Computed values

At the LAK on r2SCAN geometries level, an O atom (neighbours Ga at 1.87 Å (which has 4 O), Zn at 2.07 Å (4 O), In at 2.15 Å (5 O), In at 2.29 Å (5 O); 4.48 Å from the defect) at an O vacancy holding one H (charge 0; as H on metal; the missing O was bonded to 2 In and 1 Zn; nearest metals In at 1.8 Å, In at 2.0 Å, In at 2.6 Å, Ga at 3.2 Å and Ga at 3.3 Å) in amorphous InGaZnO$_{4}$ quenched at 270 K/ps (remark: a learned potential made the glass; this form is never the stable one in HSE06) shows a s-channel spin population in the atom's projector augmented-wave sphere of 0.005 electrons and an on-site p spin magnetisation within the PAW radius of 0.054 electrons.